scandium copper selenide (Sc5CuSe8) in F-43m / PET-MAD-S 1.6 (machine-learned potential) / Poisson's ratio (Hill average): 0.345 / longitudinal speed of sound in a polycrystal: 4.543 km/s / transverse speed of sound in a polycrystal: 2.211 km/s / elastic Debye temperature: 254.9 K
Ti2Pd2GaBi intermetallic in I-42d, (110) slab, 4.3 Å thick layer / TASK / electron affinity: 3.83 eV
Pb3Cd3S5Se in P1, neutral V_S defect (site 1 of 5), calculated in a cell of 24 atoms / DD-r²SCANH / calculated widest gap near the Fermi level: 0.715 eV / calculated gap between filled and empty levels: 0.593 eV
Au7CdInGa2 intermetallic in C2 / HSE06 hybrid DFT / calculated band gap: 0.00 eV
scandium tantalum carbide (Sc2Ta3C4) in C2/m, (001) slab, 13.7 Å thick layer / DFT (PBEsol) / work function: 2.65 eV
ZrTiPt2Si2 in Pmc21 / DFT (PBEsol) / density of states within about 0.4 eV of the Fermi level: 0.372 states/eV per atom / shear modulus (Hill average): 106.5 GPa / Young's modulus (Hill average): 271.8 GPa / Poisson's ratio (Hill average): 0.276 / longitudinal speed of sound in a polycrystal: 5.709 km/s / transverse speed of sound in a polycrystal: 3.174 km/s
MgAu8Al2 in P-1, neutral Mg-on-Al antisite, 33-atom cell, from the pure elements / BEEF-vdW (remark: doubtful: it includes the strain energy of another functional's geometry) / formation energy: -0.02 eV
scandium iron oxide (ScFeO3) in Pnma / r2SCAN meta-GGA / formation energy: -2.67 eV/atom
Mg2Hg2Te3Se in Pm / DFT (PBEsol) / longitudinal speed of sound in a polycrystal: 3.149 km/s / transverse speed of sound in a polycrystal: 1.504 km/s / elastic Debye temperature: 158.4 K
ordered Mg0.5Cd0.5Te in P1, Ga_Cd defect (site 1 of 2), 1/8 substitution / HSE06 hybrid DFT / calculated widest gap near the Fermi level: 1.516 eV / calculated gap between filled and empty levels: 0.170 eV / net spin moment of the cell: 1 μB / largest spin moment on one atom: 0.243 μB
trigonal Na3InCl6 in P-31c / HSE12s / calculated band gap: 5.53 eV
RbGeFBr2 in P2_1/m, In_Ge defect, 1/6 substitution / r2SCAN meta-GGA / substitution energy: 0.10 eV
trirutile Ta2VO6, Co_V defect, 1/4 substitution / r2SCAN meta-GGA (remark: not the ground state) / lattice constant a: 4.767 Å / lattice constant c: 9.108 Å / mean distance from the doped site to its 6 nearest neighbours: 2.107 Å / change in volume per atom: -0.252 %
Sr3Au2Sn2 in C2/m / PET-OMat-S (machine-learned potential) / bulk modulus: 38 GPa
Ga2SSeTe(010) surface in Cc, 6.9 Å thick layer / r2SCAN meta-GGA / surface energy: 0.54 J/m2
ordered AgTe0.5S0.5 in Cmc2_1, neutral V_Ag defect (next to 2 S), 32 atoms per supercell, pure elements as reference / HSE06 hybrid DFT (remark: doubtful: it includes the strain energy of another functional's geometry) / formation energy: 0.28 eV
CoAs2O6(10-11) surface in P-31m, 12.1 Å thick layer / r²SCAN+rVV10 (remark: not the ground state) / electron affinity: 5.19 eV
Mg3BN3 in P4/mmm, Sb substituting for B, 1 in 8 / r2SCAN meta-GGA (remark: doubtful) / net spin moment of the cell: 0.000 μB
indium aluminum gallium antimonide (In6AlGaSb8) in Amm2 / DFT (PBEsol) / formation energy: -0.08 eV/atom
Zr3RhNiAuZn3 in P3, neutral Au_Zr defect, 27 atoms per supercell, pure elements as reference / HSE06 hybrid DFT (remark: doubtful: it includes the strain energy of another functional's geometry) / formation energy: 1.60 eV
ordered Mg2.5Zn0.5Ga in P6_3/mmc, In_Zn defect, 1/6 substitution / N12 (remark: doubtful) / density of states within about 0.4 eV of the Fermi level: 0.293 states/eV per atom
BaSrZn2Sn2 intermetallic in P-3m1 / HSE06 hybrid DFT (remark: doubtful: it includes the strain energy of another functional's geometry) / formation energy: -0.59 eV/atom
YAgSSe(10-11) surface in R-3m, 11.2 Å thick layer / r2SCAN meta-GGA / electron affinity: 3.69 eV
In5N3As2 in R-3m, (11-20) surface, 6.9 Å film / PET-OMat-S (machine-learned potential) / surface energy: 0.40 J/m2
VRh3 in P63/mmc, (0001) surface, 6.4 Å film / HSE06 hybrid DFT / density of states within about 0.2 eV of the Fermi level: 0.667 states/eV per atom
RhCo5Ni2 in Pmmn, (100) surface, 6.0 Å film / DFT (PBEsol) / mean distance to the nearest neighbour: 2.428 Å / distance between the film's outermost nuclei: 4.048 Å / shortest distance between two atoms: 2.388 Å
ordered Rb0.8K0.2F(001) surface in I4/m, 11.1 Å thick layer / DFT (PBEsol) / surface energy: 0.16 J/m2
YPt3Ga3 intermetallic in R-3, Gd_Y defect, 1/4 substitution / r2SCAN meta-GGA / substitution energy: 0.27 eV
NbMoAl6 intermetallic in C2/m, (010) slab, 7.7 Å thick layer / HSE06 hybrid DFT (remark: doubtful: it includes the strain energy of another functional's geometry) / surface energy: 1.99 J/m2
HfZrS2Se2 in P2_1/m, atomically thin sheet, thickness of 2 layers / HSE06+D3 (remark: doubtful: the k-points may have missed a band edge, or a crossing of bands) / calculated band gap: 1.44 eV
barium nickel germanide (BaNi2Ge) in P6_3/mmc, (10-10) slab, 7.1 Å thick layer / r2SCAN meta-GGA / mean distance to the nearest neighbour: 2.498 Å / distance between the film's outermost nuclei: 5.955 Å / shortest distance between two atoms: 2.316 Å
TbSeO3Cl(010) surface in Pnma, 3.5 Å thick layer / HISS / electron affinity: 1.75 eV